Computed values

Within r2SCAN, the (0 1 0) face of IrIn2BiO8 (iridium indium bismuth oxide) in Cmmm (6.9-Å-thick slab) (remark: not the ground state) is found to have a net magnetic moment μ of 0.2 μB per atom. Within OFR2, the Ir-Co-Ga compound IrCo2Ga in F-43m is found to have a net magnetic moment μ of 0.9 μB per atom. The (11-20) face of RbMnVCl6 (rubidium manganese vanadium chloride) in P312 (6.3-Å-thick slab) was studied in LDA, where its net magnetic moment μ equals 0.8 μB per atom. Within TM, Hf2Ir2CoNiGa2 in P-4m2 is found to have a net magnetic moment μ of 0.2 μB per atom. Within GAM, the (10-11) face of Co-Pd compound CoPd in R-3m (9.1-Å-thick slab) is found to have a net magnetic moment μ of 1.1 μB per atom. Within PBEsol, the (10-11) face of SrMn2F6 (strontium manganese fluoride) in P-31m (7.0-Å-thick slab) is found to have a net magnetic moment μ of 1.1 μB per atom. Within PBEsol+SOC, PrTeCl in P4/nmm is found to have a net magnetic moment μ of 0.7 μB per atom. Within PBEsol, the (0 1 0) face of Fe-Co-Pt-Ni compound Fe4Co4PtNi in Amm2 (3.6-Å-thick slab) is found to have a net magnetic moment μ of 2.0 μB per atom. Within r2SCAN+rVV10, the (1 1 0) face of Mn-Zn-Ga compound Mn2ZnGa in Fm-3m (6.2-Å-thick slab) is found to have a net magnetic moment μ of 2.0 μB per atom. the V-Cr-Pd compound V2CrPd in Ama2 was studied in LDA, where its net magnetic moment μ equals 0.0 μB per atom. Within PBEsol, FeRuPd6Ni4 in C2/m (remark: doubtful: it relaxed to a cell whose proportions differ from the given one's by over 8%) is found to have a net magnetic moment μ of 0.7 μB per atom. A film, in (001) orientation, of Sc-Ti-Ir compound ScTiIr (thickness ≈ 8 Å, indices referred to the ordered cell, La substituted for the outermost Sc) was studied in HSE06, where its net magnetic moment μ equals 0.3 μB per atom. The (1 0 0) face of Fe-Ir-Rh compound FeIr2Rh in I4/mmm (5.7-Å-thick slab) was studied in TM, where its net magnetic moment μ equals 0.9 μB per atom. Within PBEsol, the (1 0 0) face of Ni-Cu compound Ni3Cu in Imm2 (6.1-Å-thick slab) is found to have a net magnetic moment μ of 0.5 μB per atom. The (1 1 0) face of Ti-Co-Zn compound Ti2CoZn in P4/mmm (8.5-Å-thick slab) was studied in r2SCAN+rVV10, where its net magnetic moment μ equals 0.2 μB per atom. Within r2SCAN, a film, in (100) orientation, of V-Mn-Pd compound V2MnPd8 (thickness ≈ 13 Å, indices referred to the ordered cell, Ni substituted for the outermost Pd) (remark: doubtful) is found to have a net magnetic moment μ of 0.8 μB per atom.